DFT results

1. substitutional nitrogen impurity (N_O) in low-density (4.75 g cm⁻³) amorphous InGaZnO4, O site, original bond lengths 1.83 Å (Ga), 2.00 Å (Zn), 2.06 Å (In): r²SCAN (remark: a learned potential made the glass; not checked against measurements, and a related check on crystals missed; one site in one model) reaction energy for filling the oxygen vacancy with ½N2 (charge state 0 → -1, Fermi level at the CBM, negative if favorable) 0.17 eV, reaction energy for filling the oxygen vacancy with ½N2 (charge state +2 → -1, Fermi level at the CBM, negative if favorable) -0.32 eV